| Formula | Space group | System | Theory | Remark | Result | expt. |
|---|---|---|---|---|---|---|
| C3Si2 | Imm2 | - | r2SCAN | - | cell volume per atom 9.5 A^3/atom | - |
| Ni2WCu | P4/mmm | - | r2SCAN | - | Debye temperature Θ_D from the average sound velocity 390.3 K | - |
| ordered Ga0.25Al1.75NSb | R3m | - | r2SCAN+D3(BJ)-ATM | doubtful: it includes the strain energy of another functional's geometry | E_f -0.53 eV/atom | - |
| NaMgP | R-3m | on the lattice of NaMgAs | PBEsol | - | computed E_g (direct) 1.242 eV | - |
| chalcopyrite ZnSnSb2 | - | +1.2% biaxial strain in the (001) plane | PET-OMAD-S (machine-learned potential) | - | cell volume per atom 31.3 A^3/atom | - |
| Ta5TiN6 | Imm2 | - | LAK | - | cell volume per atom 11.5 A^3/atom | - |
| CdAgCl3 | P-31m | - | r2SCAN | - | E_f -1.06 eV/atom | - |
| ordered Rb0.5K0.5TlBr1.5Cl0.5 | Pm | - | LDA | - | conduction-band effective mass 0.39 m_e | - |
| ordered ScSe0.5Te0.5 | R-3m | - | r2SCAN | - | basal-plane ρ_e-ph at 300 K 55.48 uOhm cm; e-ph resistivity at 300 K (I ∥ c) 187.4 uOhm cm; EPC constant λ 0.488; electron mean free path at 300 K 3.481 nm | - |
| Pb4HgS3Se2 | I4mm | - | MACE-MPA-0 (machine-learned potential) | - | bulk modulus K 40 GPa | - |
| Ga3In2S2 | R-3m | - | PET-OMAD-S (machine-learned potential) | - | softest optical mode frequency at q = 0 (negative if unstable) -81.30 1/cm | - |
| Rb2InBiBrCl5 | P1 | - | PBEsol | - | bulk modulus K 16 GPa | - |
| Ti2InC | P63/mmc | +2.4% biaxial strain in the (10-10) plane | PBEsol | - | room-temperature resistivity 13.3 uOhm cm | unstrained Ti2InC (P63/mmc): resistivity 20 μΩ cm (300 K) |
| Sc5Al2N7 | R-3m | - | PBEsol | - | cell volume per atom 10.3 A^3/atom | - |
| TaMn | Pm-3m | - | r2SCAN | - | D(E) averaged from about 0.2 eV below to about 0.2 eV above E_F 0.219 states/eV per atom; Fermi velocity averaged over the Fermi surface 7.182 10⁵ m/s | - |
| MoPt2 | Immm | -1% uniaxial strain along [010] | MEAM (force field) | - | softest optical mode frequency at q = 0 (negative if unstable) 89.78 1/cm | - |